* α-cristobalite SiO2(101) surface with 4.9 single silanol groups per nm², F atom (in a molecule with no bond to the surface; bonded to I; F-I 1.83 Å) of intact adsorbed IF5, areal coverage of 0.61 per square nanometer: r²SCAN ΔSCF on r²SCAN+rVV10 geometries (remark: not checked against measurements) initial-state part of the F 1s shift (relative to F bonded to I in gaseous IF5, 1.83 Å from its heavy neighbour) -0.43 eV
* bare bixbyite Y2O3(111), F atom (in F5Mo; bonded to Mo; F-Mo 1.86 Å) of reacted MoF6 (split into F5Mo (on O and Y) and F (on Y)), coverage 0.52 per nm²: r²SCAN ΔSCF on r²SCAN+rVV10 geometries (remark: not checked against measurements; other products may be lower) initial-state part of the F 1s shift (relative to F bonded to Mo in gaseous MoF6) -1.94 eV